Simulation summary

## Ti4SnTe8 in F-43m, (001) surface, 16.9 Å film
DFT-r2SCAN results
net spin moment: 0.3 μB per atom

## Fe5Al4Si in P4/mmm, (101) surface, 11.0 Å film
rMS-RPBEl results
net spin moment: 0.4 μB per atom

## Fe2Pd3Ni7 in Cmmm
DFT-r2SCAN results
net spin moment: 1.1 μB per atom

## TiNiSi-type MnCoGe
GAM results
net spin moment: 1.3 μB per atom
experiment: saturation moment per atom = 1.29 μB (TiNiSi type)

## BaSrTiRuO6 in F-43m
PBEsol+SOC results
net spin moment: 0.2 μB per atom

## RuIrCo4(010) surface in Amm2, film 5.2 angstroms in thickness
DFT-r2SCAN results
net spin moment: 1.5 μB per atom

## MnRuSe2 in P-4m2, atomically thin sheet, thickness of 3 layers
rVV10 results
net spin moment: 0.5 μB per atom

## CrPdAs(001) surface in Pnma, film 15.1 angstroms in thickness
vdW-DF results
net spin moment: 1.0 μB per atom

## ScTi2Co3(101) surface in P4/mmm, film 11.3 angstroms in thickness
vdW-DF2 results
remark: doubtful: the cells may be in different spin or electronic states, so their differences needn't come from the stated change
net spin moment: 0.0 μB per atom

## ordered CoNiGe0.5Si1.5(110) surface in Fmm2, film 4.4 angstroms in thickness
DFT-HSE06 results
net spin moment: 0.3 μB per atom

## Co in Fm-3m, (111) surface, 6.0 Å film
DFT-PBEsol results
net spin moment: 1.6 μB per atom

## Ba4MnCuSi6 in Fmm2
DFT (LDA) results
remark: not the ground state
net spin moment: 0.3 μB per atom

## NaLiMn3Te4 in Cm
SCAN results
net spin moment: 1.7 μB per atom

## FeCo4Ni(11-20) surface in P3m1, film 6.1 angstroms in thickness
DFT-r2SCAN results
remark: doubtful: the cells may differ in a second way, such as a distortion that only some of them made, so their differences needn't come from the stated change
net spin moment: 1.9 μB per atom

## TmSeO3Cl(010) surface in Pnma, film 6.9 angstroms in thickness
DFT-r2SCAN results
net spin moment: 0.3 μB per atom

## Fe3Al4 in I4/mmm
DFT-HSE06 results
net spin moment: 0.9 μB per atom

## FePt4Pd, (101) surface slab, thickness ~11 Å, Ni replacing the outermost Pt atoms
DFT-r2SCAN results
net spin moment: 0.9 μB per atom

## Hf2Zr2VSe10 in C2/m, atomically thin sheet, 1L
HSE06+D3(BJ) results
net spin moment: 0.1 μB per atom

## Fe3Co in P4/nmm, (100) surface, 8.4 Å film
DFT-PBEsol results
net spin moment: 2.4 μB per atom

## MnAu3(100) surface in I4/mmm, film 8.0 angstroms in thickness
DFT-PBEsol results
net spin moment: 1.1 μB per atom

## CoPtAl2 in P2_1
PBEsol+SOC results
net spin moment: 0.2 μB per atom

## Fe2Rh4Pt3 in C2/m
DFT-r2SCAN results
remark: not the ground state
net spin moment: 1.1 μB per atom

## Fe5Co4Ni in P4/m, (101) surface, 10.3 Å film
DFT-PBEsol results
net spin moment: 2.2 μB per atom

## Mn2Fe5(010) surface in P-1, film 10.6 angstroms in thickness
DFT-PBEsol results
net spin moment: 2.1 μB per atom

## ordered CrFe2Al0.25Ga0.75 in P-43m
DFT-r2SCAN results
net spin moment: 1.9 μB per atom

## MgFe4Sn6 in I-42m
DFT-HSE06 results
net spin moment: 0.9 μB per atom

## FeCu2Al2In2 in F222
vdW-DF-cx results
net spin moment: 0.2 μB per atom

## HCoOCl(11-20) surface in P6_3mc, film 6.6 angstroms in thickness
r²SCAN+rVV10 results
net spin moment: 0.8 μB per atom

## Co2Pt2Cu3 in C2/m
DFT-HSE06 results
net spin moment: 0.7 μB per atom

## FePdNi3(100) surface in P-1, film 8.2 angstroms in thickness
DFT-PBEsol results
net spin moment: 1.0 μB per atom

## U3O8(100) surface in Cmmm, film 10.4 angstroms in thickness
PBEsol+U results
net spin moment: 0.2 μB per atom

## Y6MnAs2(10-10) surface in P-62m, film 20.2 angstroms in thickness
DFT (LDA) results
net spin moment: 0.0 μB per atom